Computed values

* TlCuAsO<sub>4</sub> in #15: HSE06 hybrid DFT calculated E<sub>g</sub> (direct) 3.46 eV, calculated E<sub>g</sub>^SOC 3.37 eV
* C7H3NO6U in P21/c: HSE06 hybrid DFT calculated E<sub>g</sub> (direct) 4.22 eV, calculated E<sub>g</sub>^SOC 4.02 eV, calculated min. direct gap (incl. SOC) 4.02 eV
* Pd<sub>2</sub>V<sub>2</sub>O<sub>7</sub> in #15: HSE06 hybrid DFT calculated E<sub>g</sub> (direct) 2.70 eV, calculated E<sub>g</sub>^SOC 2.64 eV
* Cs2KMoCl6 in Fm-3m: r2SCAN+U+rVV10 calculated E<sub>g</sub> (direct) 3.82 eV
* CsNa<sub>2</sub>SbO<sub>4</sub> in #121: r2SCAN meta-GGA calculated E<sub>g</sub> (direct) 3.18 eV, calculated E<sub>g</sub>^SOC 3.13 eV
* Ag<sub>2</sub>CoI<sub>4</sub> in #121: HSE06 hybrid DFT calculated E<sub>g</sub> (direct) 2.96 eV, calculated E<sub>g</sub>^SOC 2.67 eV
* CaPuO<sub>4</sub> in #166: HSE06 hybrid DFT calculated E<sub>g</sub> (direct) 1.85 eV
* NaRa<sub>4</sub>CuO<sub>4</sub>(CO<sub>3</sub>)<sub>2</sub> in #121: HSE06 hybrid DFT calculated E<sub>g</sub> (direct) 3.28 eV, calculated E<sub>g</sub>^SOC 2.71 eV, calculated min. direct gap (incl. SOC) 3.25 eV